cubic Pt3Ni3Fe2(111) surface [Im-3m, cubic] by r2SCAN meta-GGA -> workfunction 5.1 eV
YHf2N3 [I4/mmm], (110) surface by r2SCAN meta-GGA -> workfunction 1.7 eV
rhombohedral Hf2Te3(2-1-16) surface [R-3, rhombohedral] by r2SCAN+rVV10 -> workfunction 3.9 eV
BaAg2Sn2 [I4/mmm], (102) surface by r2SCAN meta-GGA -> workfunction 3.5 eV
trigonal TiSc2C3(01-11) surface [P-3m1, trigonal] by r2SCAN meta-GGA -> workfunction 2.9 eV
trigonal Nb2Ti3C3N2(01-12) surface [P-3m1, trigonal] by r2SCAN meta-GGA -> workfunction 3.5 eV
orthorhombic GaZn2Y(150) surface [Cmcm, orthorhombic] by r2SCAN meta-GGA -> workfunction 4.0 eV
tetragonal Au4Pt(121) surface [I4/m, tetragonal] by r2SCAN meta-GGA -> workfunction 5.3 eV
tetragonal AlMn6Si(112) surface [P4/mmm, tetragonal] by r2SCAN meta-GGA -> workfunction 4.6 eV
V4NiB4 [C2/m], (31-1) surface, no spin by r2SCAN meta-GGA -> workfunction 4.8 eV
tetragonal MgLa2C4(210) surface [P4/mbm, tetragonal] by r2SCAN meta-GGA -> workfunction 2.4 eV
Pb3Rh2Se3 [R-3], (11-20) surface by r2SCAN+rVV10 -> workfunction 4.5 eV